When Ru2GeSi(001) surface (Pmma, #51) is calculated with r2SCAN (remark: on (001), O next to Ge and Ru, H to Ru), the energy of H2O's fragments side by side in r2SCAN is 0.12 eV. We ran r2SCAN on Nb6AgBi(010) surface (Cmcm, #63) (remark: on (010), O next to Ag and Bi, H to Ag and Nb) and found that its energy of H2O's fragments side by side in r2SCAN is 1.26 eV. When Nb2VC3(001) surface (P4/nmm, #129) is calculated with r2SCAN (remark: on the second side of (001), O next to Nb, H to C), the energy of H2O's fragments side by side in r2SCAN is -0.52 eV. When MgRh2IrGaGe(001) surface (Pnma, #62) is calculated with r2SCAN (remark: on (001), O next to Mg and Rh, H to Ir), the energy of H2O's fragments side by side in r2SCAN is -0.93 eV. We ran r2SCAN on Nb4MoC5(310) surface (I4/m, #87) (remark: on (310), O next to Nb, H to C) and found that its energy of H2O's fragments side by side in r2SCAN is -0.86 eV. We ran r2SCAN on the (001) surface of NiFeTi3Mo17S39 (P1) (remark: on the Fe side of (001), O next to Fe, H to Mo and Ti) and found that its energy of H2O's fragments side by side in r2SCAN is -0.99 eV. When Pt2CuB(130) surface (Cmcm, #63) is calculated with r2SCAN (remark: on (130), O next to B, H to Cu and Pt), the energy of H2O's fragments side by side in r2SCAN is -1.61 eV. We ran r2SCAN on Zr3Au2C2(0001) surface (R-3m, #166) (remark: on (0001), O next to Au, H to Au and Zr) and found that its energy of H2O's fragments side by side in r2SCAN is 0.48 eV. We ran r2SCAN on Li2Pt3P(111) surface (P4332, #212) (remark: on the Li2Pt3P side of (111), O next to Li and Pt, H to Pt) and found that its energy of H2O's fragments side by side in r2SCAN is -1.87 eV. When Zr13Hg6N8(0001) surface (P-3m1, #164) is calculated with r2SCAN (remark: on (0001), next to Hg), the energy of H2O's fragments side by side in r2SCAN is 0.51 eV. When Ti7MoN8(100) surface (Fm-3m, #225) is calculated with r2SCAN (remark: on the Ti3MoN4 side of (100), O next to Mo, H to N), the energy of H2O's fragments side by side in r2SCAN is -0.62 eV. When MgPt3TlSb(0001) surface (P63/mmc, #194) is calculated with r2SCAN (remark: on the MgSb side of (0001), nearest to Mg and Pt), the energy of H2O's fragments side by side in r2SCAN is -0.10 eV. We ran r2SCAN on TaNb2AuC2S(0001) surface (P3m1, #156) (remark: on the Au side of (0001), next to Au) and found that its energy of H2O's fragments side by side in r2SCAN is 1.05 eV. When the (100) surface of Fe2Co6Al17Ge3 (Amm2) is calculated with r2SCAN (remark: on the second side of (100), O next to Al, H to Co), the energy of H2O's fragments side by side in r2SCAN is -1.78 eV. We ran r2SCAN on the (111) surface of FeNi3Si8 (Pm-3m) (remark: on (111), O next to Si, H to Ni and Si) and found that its energy of H2O's fragments side by side in r2SCAN is -0.86 eV. We ran r2SCAN on Hf4Ag2AlN2(0001) surface (P63/mmc, #194) (remark: on (0001), O next to Ag, H to Ag and Hf) and found that its energy of H2O's fragments side by side in r2SCAN is 0.10 eV. When Hf9Ti3Os8Pd8(001) surface (C2/m, #12) is calculated with r2SCAN (remark: on (001), next to Hf and Pd), the energy of H2O's fragments side by side in r2SCAN is -0.79 eV. When NiCu17Ge2(001) surface (Pmm2, #25) is calculated with r2SCAN (remark: on the Ni2Cu2Ge side of (001), next to Cu and Ni), the energy of H2O's fragments side by side in r2SCAN is -1.02 eV. We ran r2SCAN on the (0001) surface of Zr2Au2N (R-3m) (remark: on (0001), O next to Au, H to Au and Zr) and found that its energy of H2O's fragments side by side in r2SCAN is 0.56 eV. We ran r2SCAN on Pb2MgZn7Sn2O8(001) surface (P1, #1) (remark: on the ZnO side of (001), O next to Zn, H to O) and found that its energy of H2O's fragments side by side in r2SCAN is -0.55 eV. We ran r2SCAN on the (001) surface of Mo5OsGaSi (P4mm) (remark: on the Si side of (001), next to Si) and found that its energy of H2O's fragments side by side in r2SCAN is -2.79 eV. We ran r2SCAN on Fe5Co9NiSi5(010) surface (Imm2, #44) (remark: on the FeCo2Si side of (010), next to Co and Fe) and found that its energy of H2O's fragments side by side in r2SCAN is -0.79 eV. When Hf12Re3Os6Ag5(100) surface (Cmmm, #65) is calculated with r2SCAN (remark: on (100), next to Ag and Hf), the energy of H2O's fragments side by side in r2SCAN is -0.90 eV. When Ti2AgC(001) surface (Pmmn, #59) is calculated with r2SCAN (remark: on (001), next to Ag and Ti), the energy of H2O's fragments side by side in r2SCAN is -2.08 eV.